Calculated properties

orthorhombic ordered PbSe0.625S0.125Te0.25 (space group F222, no. 22)
functional: r²SCAN
remark: doubtful: the cell's symmetry or starting geometry may have kept it from a lower structure
energy of mixing from Pb4Se3Te and Pb4S3Te in the Fmmm structure: 3.372 meV/atom